A surface Ru atom (bonded to 6 Al and 4 Ru, and to S of the adsorbate; 0.1 Å above the adsorbate-free surface's top heavy atom; one of 2 alike) beside intact adsorbed H2S on pristine RuAl (110) facet (coverage 1.00 per nm²) was studied in PBEsol ΔSCF on r2SCAN+rVV10 geometries (remark: its lab check passed, but had no case like this; at best metastable, as a reacted form is lower), where its core-level Ru 3d5/2 binding-energy shift (relative to the substrate's own line) equals 0.15 eV.